DFT results

Task: estimate the MS2 result for SrV2O6 (space group C2/m).
Answer: ΔEf -2.7 eV per atom

Q: What does DFT (r2SCAN) give for rhombohedral Nb3HfCa4N8 (space group R-3m, no. 166)?
A: The ΔEf is -1.5 eV per atom.

Task: estimate the DFT (LDA) result for orthorhombic ZnIrY (space group Cmcm, no. 63) (remark: doubtful: it includes the strain energy of another functional's geometry).
Answer: ΔEf -0.7 eV per atom

Q: What does DFT (PBEsol) give for monoclinic Al6NiCu2Co3 (space group Pm, no. 6)?
A: The ΔEf is -0.5 eV per atom.

Q: What does BLYP give for tetragonal HfZnCu2S4 (space group P-42m, no. 111)?
A: The ΔEf is -0.9 eV per atom.

Task: estimate the optB88-vdW result for orthorhombic AlGaLa2Si4 (space group Amm2, no. 38) (remark: doubtful: it includes the strain energy of another functional's geometry).
Answer: ΔEf -0.3 eV per atom

Task: estimate the PET-MAD-S 1.6 (machine-learned potential) result for monoclinic PdCaGe (space group P2_1/c, no. 14).
Answer: ΔEf -0.8 eV per atom

Q: What does PET-OMat-S (machine-learned potential) give for monoclinic Pd7Pt3 (space group C2/m, no. 12)?
A: The ΔEf is 0.0 eV per atom.

Task: estimate the RPA@r2SCAN result for monoclinic Co3Si3Ge (space group Cm, no. 8).
Answer: ΔEf -0.1 eV per atom

Task: estimate the rVV10 result for monoclinic ZnSnS2 (space group Cm, no. 8) (remark: doubtful: it relaxed to a cell whose proportions differ from the given one's by over 8%).
Answer: ΔEf -0.6 eV per atom

Q: What does DFT (LDA) give for a two-dimensional crystal of monoclinic ZrSn2F8 (space group C2/m, no. 12) (1 layer) (remark: doubtful: it includes the strain energy of another functional's geometry)?
A: The ΔEf is -3.1 eV per atom.

Q: What does DFT (r2SCAN) give for RaAg2SiSe4 (space group I222)?
A: The ΔEf is -0.9 eV per atom.